Calculated properties

h-MgO [P6_3/mmc] was studied in a calculation of effective masses (r2SCAN on HSE06's structure, without spin-orbit coupling), where its average hole effective mass equals 1.07 m0, its conduction-band density of states effective mass equals 0.38 m0, its electron effective mass in the lightest direction equals 0.37 m0, its m*e along the heaviest axis equals 0.42 m0, its energy of the next band above the CBM at the same k-point, relative to the CBM equals 5.00 eV and its m*_DOS,h equals 1.29 m0.
Within r2SCAN+rVV10, averaged at 300 K, BeMg5Sr3N6 [Cmc2_1] is found to have an average hole effective mass of 2.79 m0.